crystal & symmetry & system & theory & remark & result \\
\hline
Si(100)-(2×1), with one Br on each dimer atom & - & etch step (*Si)2(*SiBr)SiBr + Br(g) → (*Si)2SiBr2 + *SiBr• (Br• breaking the Si-Si dimer bond), 1.18 nm² cell & HSE06-D3(BJ)//r2SCAN+rVV10 & not checked against measurements; the product isn't quite the equation's; without the halogen atom's spin-orbit coupling & energy of reaction at the most stable site found, referenced to the separated reactants -0.43 eV \\
the reaction Mo(NH3)Cp2* → Mo(NH3)(Cp)* + (Cp)* on Mo/N-terminated β-Mo2N(001) & - & - & harmonic transition-state theory on RPBE//rev-vdW-DF2 & the barrier may be far too high, as the path may not begin at the reactant's lowest pose; no saddle was found on the path & log10 kb (s⁻¹ per site, unit coverages) at 300 °C 9.1 \\
HCOOH on Ir(111) in the presence of preadsorbed acac (3.1 ligands/nm²) & - & 1.61 nm² cell, acac: acetylacetonate & r2SCAN+rVV10//rev-vdW-DF2 & the same calculation in rev-vdW-DF2 missed its lab check on clean surfaces; the layer rearranges into a lower form than its reference; the layer has a lower arrangement that the search missed; the search may have missed a lower arrangement of the layer & binding energy to the surface (negative if bound) -0.74 eV \\
gas-phase ion-pair formation e⁻ + MnCp(CO)(OH2) → Mn(CO)(OH2)⁺ + Cp⁻ + e⁻ & - & - & r2SCAN-D4//ωB97X-D3(BJ) & not checked against measurements; a ground state's spin is unsure & thermochemical threshold at 0 K 7.31 eV \\
F transfer to the surface (TaF5* → TaF4* + F*) on the Si-terminated TaSi2(10-12) slab with a preadsorbed H layer of 13.8 atoms nm⁻² & - & periodic surface cell of 1.53 square nanometres & harmonic transition-state theory on r2SCAN+rVV10//rev-vdW-DF2 & the same calculation in rev-vdW-DF2 missed its lab check on clean surfaces' barriers; the layer rearranges into a higher form than its reference, and a lower one may exist; may be too fast, as any rise to the separated fragments isn't counted & log10 of the forward rate coefficient in s⁻¹ at 200 °C 3.8; log10 of the forward rate coefficient in s⁻¹ at 300 °C 5.2; log10 of the forward rate coefficient in s⁻¹ at 400 °C 6.2; base-10 logarithm of the reaction probability per incident gas molecule at 300 °C, if not blocked by the layer -5.5 \\
silanol-terminated SiO2 (α-cristobalite, (101) face) with 4.9 single ≡Si–OH sites per nm² & - & O atom (in C3H9O5Si; bonded to O and Si) of the adsorbed product of the step O-SiMe(OMe)2* + O3 → O-Si(OMe)2(OOOMe)* (earlier: SiMe(OMe)3 binds at O-H and loses OMe as MeOH), coverage 0.61 × 10¹⁴ cm⁻² & r2SCAN on r2SCAN+rVV10 geometries & the product may have lower forms & ground-state partial charge on O from Bader analysis -0.87 e \\
non-crystalline Ga-Zn oxide of metal composition Ga:Zn = 1:2 & - & Zn atom (bonded to 4 O at 1.86 to 2.12 Å), quenched structure 6, no defects & r2SCAN with semicore states & such values missed their lab check; a learned potential made the glass & ⁶⁷Zn quadrupole coupling C_Q (eQV_zz/h) -36.3 MHz \\
GaAs & - & Ga vacancy complexed with a Mg dopant on a Ga site, charge -2, atom: As with 3 Ga at 2.41 to 2.43 Å, 2.3 Å from the defect & HSE06 ΔSCF on r2SCAN geometries & such values missed their lab check; one k-point can split like atoms by about 0.3 eV & binding-energy shift of the As 3d photoemission peak from its position in the defect-free material -1.20 eV \\
the gas-phase oxidative addition Ir(acac)(cod) + SiH2Cl2 → Ir(SiH2Cl)(acac)(cod)Cl & - & acac: acetylacetonate, cod: 1,5-cyclooctadiene & transition-state theory with Eckart tunneling on PW6B95-D3(BJ)//ωB97X-D3(BJ) & the same calculation in ωB97M-V missed its lab check on rates; may be far slower at low pressure & log10 rate constant (cm3 molecule-1 s-1, 100 °C, high-P limit) -21.1; log10 rate constant (cm3 molecule-1 s-1, 200 °C, high-P limit) -20.0; log10 rate constant (cm3 molecule-1 s-1, 300 °C, high-P limit) -19.3; log10 rate constant (cm3 molecule-1 s-1, 400 °C, high-P limit) -18.8 \\
a shorted capacitor of polar (Pca21) Hf0.5Zr0.5O2 (001) between Ta(110) electrodes & - & 8 cation planes thick, ordered alloy, bcc Ta strained to fit the film, abrupt single-domain model, polarization counted from cubic fluorite & TASK on r2SCAN+rVV10 geometries & not checked against measurements & E⊥ in the film (normal to the film plane, negative if opposing P) 3.6 MV/cm \\
tetragonal ZrSiO4 & I4_1/amd & La dopant on a Zr site complexed with a La dopant on a Zr site, charge +2, spin 2, about C2 symmetry, nucleus: Zr with 8 O at 2.05 to 2.30 Å, 2.11 Å from the atom with the most spin, mean of 2 alike & DFT-HSE06 & the defect's images may have set the spin's place; the isotropic part is numerically unsure by about 3 MHz; the isotropic part lacks core polarization & isotropic component of the ⁹¹Zr hyperfine tensor 3.39 MHz \\
solid LaCl3 & P63/m & etch reaction LaCl3(s) + PEt3(g) → LaCl3(PEt3)(g) & r2SCAN+rVV10 & - & overall energy of reaction per atom etched 2.13 eV \\
mixed adlayer of H2S, SH and H on sphalerite-structure ZnS(110), formed by adsorbing one molecule per top-layer Zn and dissociating a third of the molecules & - & band of the Zn-S stretch of SH bonded to Hf and Zn (mixed with the antisymmetric Hf-Cl stretch of Cl bonded to Hf; 2 modes per cell) at the reacting site after the step S-H* + HfCl4 → S-HfCl3* + HCl, slab model with a cell area of 1.2 nm² & rev-vdW-DF2 & not checked against measurements; the product may have lower forms & integrated IR absorption intensity per cell, polarised along the surface normal 27 km/mol \\
otherwise clean germanium (001)-(2×1) surface & - & reaction CH3* + H* → CH4(g) (recombinative desorption) at facing atoms of two dimer rows (Ge-CH3 and Sn-H), 2.56 nm² simulation cell & r2SCAN+rVV10 & - & R(C-H) in the transition-state geometry, new bond 1.64 angstrom; transition-state interatomic distance of the Ge–C bond broken in the reaction 2.43 angstrom; transition-state interatomic distance of the Sn–H bond broken in the reaction 1.90 angstrom; lower bound on ν_imag at the transition state 1019 cm^-1 \\
reaction Co(Me-amd)2* → Co(CH3NC(CH3)NCH2)(Me-amd)* + H* on Co/Si-terminated CoSi(100) precovered with 20.5 Co per nm² & - & 1.56 nm² cell, Me-amd: N,N'-dimethylacetamidinate & optB88-vdW//rev-vdW-DF2 & the same calculation in rev-vdW-DF2 missed its lab check on clean surfaces' barriers & forward activation barrier from the adsorbed reactant 0.87 eV; transition-state energy referenced to the vapor-phase reactant -4.58 eV \\
Pt(111)-(2×2)-O (θ = 1/4, fcc sites) & - & C atom (in C9H15Pt; bonded to 3 H and Pt; 4.4 Å above the adsorbate-free surface's top heavy atom; one of 2 alike) of the adsorbed product of the step Pt(MeCp)Me3 → C9H15Pt* + H* (Pt(MeCp)Me3 dissociates at a C-H bond of the ring's methyl), coverage 0.94 × 10¹⁴ cm⁻² & r2SCAN ΔSCF on r2SCAN+rVV10 geometries & its lab check passed, but had no case like this; the program warned about the relaxation's electronic state; the product may have lower forms; a charge-transfer final state, so the main line may lie higher & binding energy of the C 1s photoemission line (zero at the Fermi level, calibrated using one measured line) 283.66 eV \\